Calculated properties

Crystal & Symmetry & System & Theory & Remark & Result \\
\hline
D022 NbPd$_3$ & - & substitutional tin on the palladium site (Sn$_{Pd}$) (site 1 of 2), sublattice concentration 1/27 & HISS & - & density of states within about 0.4 eV of the Fermi energy 0.349 states/eV per atom \\
La$_6$In$_2$C (lanthanum indium carbide) & Fm$\bar{3}$m, #225 & - & HSE06 & - & density of states within about 0.4 eV of the Fermi energy 0.769 states/eV per atom \\
GeHfSe$_4$ & I4$_1$/a, #88 & - & WC & - & density of states within about 0.4 eV of the Fermi energy 0.300 states/eV per atom \\
Ag-Zn compound Ag$_4$Zn$_5$ & I4/mmm, #139 & substitutional nickel on the zinc site (Ni$_{Zn}$) (next to 4 Ag and 8 Zn), sublattice concentration 1/15 & r2SCAN & - & density of states within about 0.4 eV of the Fermi energy 0.276 states/eV per atom \\
Ba-In-Ga-Sn compound Ba$_2$In$_3$Ga$_4$Sn & C222, #21 & - & PBEsol & - & density of states within about 0.4 eV of the Fermi energy 0.317 states/eV per atom \\
Hf2MnPd9 & P4/mmm & neutral Pd vacancy (site 3 of 4), 24-atom cell & PBEsol & - & density of states within about 0.4 eV of the Fermi energy 0.458 states/eV per atom; spin polarization near the Fermi level 15.51 %; cell spin magnetic moment 8.46 μ_B; max. atomic spin moment m$_s$ 4.045 μ_B \\
SrIr$_2$O$_6$ (strontium iridium oxide) & P$\bar{3}$1m, #162 & substitutional platinum on the iridium site (Pt$_{Ir}$), sublattice concentration 1/6 & PBEsol & - & density of states within about 0.4 eV of the Fermi energy 0.672 states/eV per atom; spin polarization near the Fermi level -2.38 %; max. atomic spin moment m$_s$ 0.597 μ_B \\
Co$_3$Si (cobalt silicide) & P6$_3$/mmc, #194 & - & TM & - & density of states within about 0.4 eV of the Fermi energy 1.146 states/eV per atom \\
Nb-Mo-Ir compound Nb$_4$Mo$_3$Ir & Pmmm, #47 & - & r2SCAN & - & density of states within about 0.4 eV of the Fermi energy 0.572 states/eV per atom \\
Ca-Pt-In-Sn compound Ca$_2$Pt$_2$In$_3$Sn & Cm, #8 & substitutional zinc on the indium site (Zn$_{In}$) (next to 5 Ca, 3 In, 3 Pt and 1 Sn), 8.33% Zn doping & r²SCAN+SOC & - & density of states within about 0.4 eV of the Fermi energy 0.357 states/eV per atom \\
V$_2$SnPt$_2$Se$_{10}$ (vanadium tin platinum selenide) & Cm, #8 & - & rVV10 & - & density of states within about 0.4 eV of the Fermi energy 0.442 states/eV per atom; spin polarization near the Fermi level 45.13 %; max. atomic spin moment m$_s$ 1.357 μ_B \\
MgAl2 & Fddd & Ge substituting for Al (next to 8 Al and 4 Mg), 1 in 16 & LDA & - & density of states within about 0.4 eV of the Fermi energy 0.408 states/eV per atom \\
Hf3S2SeTe3 & Cm & neutral Te vacancy (site 3 of 3), 27-atom cell & rVV10 & - & density of states within about 0.4 eV of the Fermi energy 0.399 states/eV per atom \\
La$_6$TaO$_{12}$ (lanthanum tantalum oxide) & R$\bar{3}$, #148 & neutral hydrogen at an interstitial site (H$_{i}$), supercell size: 38 atoms & rMS-RPBEl & - & density of states within about 0.4 eV of the Fermi energy 0.731 states/eV per atom \\
STeY$_2$ & R3m, #160 & substitutional iodine on the tellurium site (I$_{Te}$), sublattice concentration 1/13 & r2SCAN & doubtful: the average over energy may be far from the value at the Fermi level itself, and can even change the other way & density of states within about 0.4 eV of the Fermi energy 0.365 states/eV per atom \\
TaVB$_3$ (tantalum vanadium boride) & Cmcm, #63 & - & r²SCAN+SOC & - & density of states within about 0.4 eV of the Fermi energy 0.308 states/eV per atom \\
L12 TiPd3 & Pm-3m & Zn substituting for Pd, 1 in 24 & r2SCAN & - & density of states within about 0.4 eV of the Fermi energy 1.066 states/eV per atom \\
Mg5In6Al & Immm & neutral Al-on-Mg antisite (site 3 of 3), 36-atom cell & LDA & - & density of states within about 0.4 eV of the Fermi energy 0.400 states/eV per atom \\
Au-Cu-Ga compound Au$_6$Cu$_3$Ga$_2$ & P$\bar{1}$, #2 & - & MS-B86bl & - & density of states within about 0.4 eV of the Fermi energy 0.291 states/eV per atom \\
Sc-Sn-Bi compound Sc$_8$Sn$_3$Bi & I4mm, #107 & - & GAM & - & density of states within about 0.4 eV of the Fermi energy 0.980 states/eV per atom \\
As$_5$La$_8$P & I$\bar{4}$, #82 & - & optB88-vdW & - & density of states within about 0.4 eV of the Fermi energy 0.821 states/eV per atom \\
La-In-Sn compound La$_{14}$InSn & P4/mmm, #123 & neutral lanthanum-site vacancy (V$_{La}$) (site 4 of 5), supercell size: 32 atoms & r²SCAN+SOC & - & density of states within about 0.4 eV of the Fermi energy 1.372 states/eV per atom \\
HfSe$_2$Te$_2$Ti & P$\bar{3}$m1, #164 & neutral selenium-on-tellurium antisite (Se$_{Te}$), supercell size: 54 atoms & HSE06+D3(BJ) & - & density of states within about 0.4 eV of the Fermi energy 0.304 states/eV per atom \\
TiNb$_2$WC$_2$ (titanium niobium tungsten carbide) & Pm, #6 & neutral titanium interstitial (Ti$_{i}$), supercell size: 24 atoms & BEEF-vdW & - & density of states within about 0.4 eV of the Fermi energy 0.502 states/eV per atom \\